Calculated properties

With a collision-limit estimate on PBE0-D3(BJ), we obtain for the gas-phase reaction SbHMe2 → SbMe2 + H (remark: not checked against measurements) a log10 of an upper bound on the high-pressure rate constant in s⁻¹ at 200 °C of -13.2, a log10 of an upper bound on the high-pressure rate constant in s⁻¹ at 300 °C of -8.1 and a log10 of an upper bound on the high-pressure rate constant in s⁻¹ at 400 °C of -4.4.

Calculations on Ni at the Y position in Al₃N₄Y (Cm) (alloy with an ordered atomic arrangement) with DFT-r2SCAN yield a local magnetic moment on the Ni atom in charge state +4, within its PAW sphere of 0.58 μ_B, a local magnetic moment on the Ni atom in charge state +2, within its PAW sphere of 0.71 μ_B, a local magnetic moment on the Ni atom in charge state +1, within its PAW sphere of 1.28 μ_B, a local magnetic moment on the Ni atom in charge state 0, within its PAW sphere of 1.72 μ_B and a local magnetic moment on the Ni atom in charge state -1, within its PAW sphere of 1.51 μ_B.

Calculations on 0.463 at.% N-substituted Ge (Fd-3m, impurity density 2.0×10²⁰ cm⁻³) (periodically repeated neutral dopants, lattice constants fixed at the undoped r2SCAN values, no SOC, L-point conduction band edge) with DFT-r2SCAN (remark: not checked against measurements; the band edge that is followed isn't the host's outermost in this method) yield a theoretical dopant-induced band-gap change ΔEg between host-derived band edges of 0.049 eV.

Calculations on a GaAs(110) slab with 2.2 HF per nm² adsorbed on its originally bare surface (1.35 nm² surface cell) with r2SCAN+rVV10 (remark: from a provisional projection) yield a mean ICOHP in the starting surface of the arsenic–gallium back bonds that remain intact, surface As subsequently bonded to 1 added H of -5.25 eV and an ICOHP_avg,after of retained As–Ga back bonds for surface As coordinated by 1 added H of -4.92 eV.

Calculations on Ge solute at the Σ5(210)[001] STGB in fcc Cu (solute concentration at the boundary of 1 atom/0.86 nm²) with DFT-r2SCAN (remark: not checked against measurements) yield a solute segregation energy at the fracture surface, lowest-energy site of both surfaces, relative to a substitutional site in bulk Cu (negative means attraction to the surface) of -1.00 eV.

Calculations on the aqueous cleavage of the In-P bond of In(OH)2(H2O)-PH2 (a cluster model of InP) by HBr (3 further explicit waters, etchant at 1 mol/L, its parts already together, a path on which the metal first binds the new group) with DLPNO-CCSD(T)/CBS//B3LYP-D4 plus ωB97M-V/SMD solvation (remark: this method missed its lab check; a lower path may exist; the metal has fewer neighbors than in many solids, so may react far more easily than its film; the metal may hold too few waters; ωB97M-V's barriers on metals are below measured ones) yield an effective activation Gibbs energy at 25 °C (maximum rise above the lowest preceding minimum, reactants included) of 124.7 kJ/mol and a log10 of the pseudo-first-order Eyring rate constant per bond in s⁻¹ at 25 °C and 1 mol/L preassociated etchant of -9.1.

Calculations on an O atom (bonded to 3 Hf at 2.06 to 2.16 Å; 3.5 Å from the defect's centre; 3.1 Å into the monoclinic HfO2 from the interface) at an O vacancy with added 2 H (charge +2; 0.9 Å into the monoclinic HfO2 from the interface) in a stack of monoclinic HfO₂(001) slab supported on non-crystalline SiO₂ with HSE06 ΔSCF (remark: atoms' shifts narrowly missed their lab check; one small model of the interface) yield a ΔBE of O 1s (reference: mean line inside monoclinic HfO₂, defect absent) of 0.70 eV.

Calculations on the reaction Al(N(CH3)2)2Cl* → Al(N(CH3)2)Cl* + N(CH3)2* on Al-terminated θ-CuAl2(001) with optB88-vdW//rev-vdW-DF2 (remark: the same calculation in rev-vdW-DF2 missed its lab check) yield a barrier height from the adsorbed reactant to the transition state of 0.52 eV and an energy of the activated complex relative to the reactant in the gas phase of -2.38 eV.

With DFT-r2SCAN, we obtain for an O atom (bonded to 2 In and 2 Ga; 3.22 Å from the defect) at interstitial H (charge -1; as a hydroxyl; nearest metals Ga at 2.4 Å, In at 2.5 Å, Ga at 2.8 Å, Ga at 2.9 Å and In at 3.0 Å) in In-Ga-Zn oxide (amorphous, 1:2:1 metal atomic ratio) (remark: such values missed their lab check; a learned potential made the glass; it may ionize in a larger cell; metals trap two of the electrons, and in HSE06 such forms are almost never as stable as charge +1; includes a lasting rearrangement of the glass) a NQCC C_Q for ¹⁷O of -2.29 MHz and a quadrupolar asymmetry parameter ηQ of 0.66.

Calculations on W substituting for Mo adjacent to V_Se in free-standing monolayer 2H-MoSe₂ with DFT-HSE06 (remark: such sites, shapes and spins missed their lab check) yield a total magnetic moment (spin only) in charge state 0 of 0.0 μ_B, a distance from W to the nearest Se atom, charge state q = 0 of 2.48 Å, a q_Bader(W), charge state 0 of 1.02 e, a total magnetic moment (spin only) in charge state -1 of 1 μ_B, a distance from W to the nearest Se atom, charge state q = -1 of 2.49 Å and a q_Bader(W), charge state -1 of 1.01 e.

Calculations on the step TiF₂* + H* → TiF* + HF* on Al₃Ti(110) with Al termination with harmonic transition-state theory on RPBE//rev-vdW-DF2 (remark: the saddle is only one stage's, and another may be higher; DFT didn't follow the whole path) yield a log10 k_fwd (s⁻¹ per site, unit coverages) at 200 °C of -5.8, a log10 k_fwd (s⁻¹ per site, unit coverages) at 300 °C of -2.2, a log10 k_fwd (s⁻¹ per site, unit coverages) at 400 °C of 0.3 and a log10 of the reverse rate coefficient in s⁻¹ per surface site at 300 °C, for unit coverages of the reacting species of 8.6.

With DFT-PBEsol, we obtain for Cu migration by the vacancy mechanism in wurtzite BeO (P63mc) (path: the lowest for long-range travel within one plane, on Be's site, paired with a vacancy of Be, charge -2) (remark: a rival form or path lies close; the supercell may bias an open shell's anisotropy; not checked against measurements) a dE_m/dε for in-plane biaxial strain, (001) plane (ε > 0 in tension) of -54 meV/%, a lower limit over orientations of the slope of hopping barrier versus tensile strain, uniaxial loading along [100] of -76 meV/% and a max. dE_m/dε over orientations (uniaxial stress ∥ [100], tensile ε > 0) of 49 meV/%.

Calculations on one V atom on free-standing pristine monolayer 1T-TiS2 with r2SCAN+rVV10 (remark: this method missed its lab check) yield an E_ads at the most favorable site, referenced to the isolated atom, positive for binding of 4.70 eV, a saddle-point energy for passing through, measured from the free-atom limit of -2.73 eV, a ΔE at the most stable site vs. bulk V of 0.21 eV and a ΔETS for passing through the sheet (ref. bulk V) of 2.18 eV.

Calculations on the reaction [C4H7O]* + Ru(EtCp)2 → EtCp* + [C4H7O]Ru(EtCp)* (Ru(EtCp)2 = bis(ethylcyclopentadienyl)ruthenium) at a full inhibitor layer of butanal (bound by butanal → C4H7O* + ½ H2; 5.9 per nm²), less one molecule per cell, on bare (110) face of molybdenum (cell footprint 1.54 nm², gas pressure set to 10 Pa) with transition-state theory on rev-vdW-DF2//r2SCAN+rVV10 (remark: not checked against measurements; from a constrained structure, not a true saddle; with estimated vibrations) yield a base-10 logarithm of the unimolecular rate constant from the adsorbed state in s⁻¹ at 250 °C of -46.1.

With harmonic transition-state theory on r2SCAN+rVV10//rev-vdW-DF2, we obtain for CCCC(a) → CCC(a) + C(a), TaSi₂(10-12), Si termination (remark: the same calculation in rev-vdW-DF2 missed its lab check on barriers; the surface itself rearranges; a lower minimum than the products' lies just after the saddle) a log10 of the reverse rate coefficient in s⁻¹ per surface site at 300 °C, for unit coverages of the reacting species of 2.4.

Calculations on polar Pca2₁ HfO₂ containing La on 6.25% of cation sites together with compensating O-site vacancies on 1.56% of O sites (zero stress, one Hf₃₀La₂O₆₃ SQS supercell, best unconstrained minimum-energy path found for switching 32 f.u.) with DFT-r2SCAN (remark: not checked against measurements) yield an energy barrier for polarization reversal of 49.4 meV per formula unit.